| Compound | Space group | Functional | Result | observed |
|---|---|---|---|---|
| C₁₅H₁₁MnN₁₂ | #2 | r2SCAN+rVV10 | calculated Eg (direct) 1.13 eV | - |
| RhPdCuSb | F-43m | r2SCAN | plasma frequency 6.41 eV; rms Fermi velocity ⟨v_F²⟩^(1/2) 6.60 ×10⁵ m/s; ρ·λ 8.11 ×10⁻¹⁶ Ω m² | - |
| AuPtZr | #63 | r2SCAN | orbital-resolved DOS at EF for Zr 4d (eV⁻¹ per Zr atom) 0.51; orbital-resolved DOS at EF for Pt 5d (eV⁻¹ per Pt atom) 0.099; orbital-resolved DOS at EF for Au 5d (eV⁻¹ per Au atom) 0.037 | - |
| CoSbSe | #31 | r2SCAN | average Bader volume of Co 12.1 Å^3; average Bader volume of Sb 21.9 Å^3; average Bader volume of Se 21.7 Å^3 | - |
| CoSc₆Sb₂ | #189 | r2SCAN | abs(m_spin) on Co (SOC) 1.08 μ_B; net spin magnetic moment including spin–orbit interaction 3.32 μB per formula unit | - |
| Pd₃SrSb | #74 | r2SCAN | principal component of the electric field gradient at the strontium site 1.28 ×10²¹ V/m²; quadrupole asymmetry parameter for strontium 0.20; absolute value of eQV_zz/h at the strontium nucleus 9.42 MHz; highest NQR transition frequency for Sr 1.57 MHz; principal component of the electric field gradient at the antimony site 12.0 ×10²¹ V/m²; quadrupole asymmetry parameter for antimony 0.25 | - |
| Fr2Zr(PO4)2 | P-3m1 | r2SCAN | E(VB) − E(VB−1) 0.00 eV | - |
| La₃Sb₂S | #71 | r2SCAN+rVV10 | orbital-resolved DOS at EF for La 5d (eV⁻¹ per La atom) 0.50; orbital-resolved DOS at EF for La 4f (eV⁻¹ per La atom) 0.085; orbital-resolved DOS at EF for Sb 5s (eV⁻¹ per Sb atom) 0.002; orbital-resolved DOS at EF for Sb 5p (eV⁻¹ per Sb atom) 0.093; orbital-resolved DOS at EF for S 3p (eV⁻¹ per S atom) 0.037 | - |
| Ir₂BaP₂ | #15 | r2SCAN | optical dielectric constant (real part, 633 nm) 2.9; imaginary part of the dielectric constant at a wavelength of 633 nm 16 | - |
| TiCuAgS₃ | #11 | r2SCAN | D_calc 4.78 g/cm³ | - |
| TiPtZn | P-62m | r2SCAN | abs(m_spin) on Ti (SOC) 0.45 μ_B; net spin magnetic moment including spin–orbit interaction 0.57 μB per formula unit | - |
| SrO | P63/mmc | r2SCAN+SOC | band gap Eg including spin-orbit coupling (r2SCAN) 3.03 eV | SrO (Fm-3m): band gap = 5.77 eV |